Calculated properties

We ran PBEsol on Ag₂S₄ScY (space group Cmm2) and found that its mean atomic volume is 19.7 Å³ per atom.
When ScWN3 (space group R3c) is calculated with r2SCAN, the calculated energy gap is 1.81 eV.
When CCrFe₂Sn (space group P4/mmm) (under uniaxial strain of -1.5% in the [001] direction) is calculated with HSE06, the density of electronic states g(E) within roughly 0.2 eV on either side of the Fermi level is 0.354 states/eV per atom, the spin polarization near the Fermi level is -15.44 % and the maximum atom-resolved spin moment is 3.154 μB.
We ran PET-OMat-S (machine-learned potential) on Ga7N2P2As3 (space group R3m) (+1.5% biaxial strain in the (0001) plane, other dimensions held) and found that its lowest q = 0 optical phonon frequency ν_opt (minus sign if imaginary) is 36.57 1/cm.
When beta-hafnium molybdate (space group C2/c) ((001)-plane biaxial strain: +2%, cell clamped out of plane) is calculated with PBEsol, the static k value is 14.5.
We ran r2SCAN0 on ordered Al₀.₇₅In₀.₂₅As (space group P4̄3m) (1.5 GPa) and found that its calculated energy gap is 2.99 eV.
We ran r2SCAN on O₆ScTaZr (space group P4₂nm) and found that its directional harmonic mean hole mass ⟨1/mh*⟩⁻¹ is 2.033 mₑ.
We ran r2SCAN on ordered HgSn₂Se₂.₅Te₀.₅ (space group P3m1) and found that its E_form is -0.29 eV per atom.
We ran SCAN+rVV10 on CdN₂Si (space group I4̄2d) (6 GPa) and found that its mean atomic volume is 11.4 Å³ per atom.
We ran AM05 on Br₄Cu₂Zn (space group P4̄2m) (4.5 GPa) (remark: without LO-TO splitting) and found that its highest phonon wavenumber at q = 0 (without LO–TO splitting) is 235 1/cm.
We ran SCAN+rVV10 on ordered LiBaP₀.₅As₀.₅ (space group P6̄m2) (remark: doubtful) and found that its effective mass of electrons is 0.30 mₑ.
We ran HSE06 on PtSbSc (space group F4̄3m) (using the YPtSb cell parameters) and found that its calculated energy gap is 0.64 eV.
When Al4SbAs3 (space group P-43m) is calculated with PET-OMat-S+D3(BJ) (machine-learned potential), the polycrystalline P-wave velocity is 5.415 km/s, the polycrystalline shear wave velocity is 2.998 km/s and the Debye temperature from elastic constants is 343.3 K.
We ran MACE-MPA-0 (machine-learned potential) on AgIr₃Ru₂ (space group P4/mmm) and found that its lowest q = 0 optical phonon frequency ν_opt (minus sign if imaginary) is 66.49 1/cm.
We ran r2SCAN on CrRbS₂ (space group R3m) (ε_biax = +2% in the (101̄0) plane) (remark: without LO-TO splitting) and found that its highest phonon wavenumber at q = 0 (without LO–TO splitting) is 327 1/cm.
When CaCdHgF6 (space group Imm2) is calculated with HSE06, the calculated energy gap is 4.58 eV.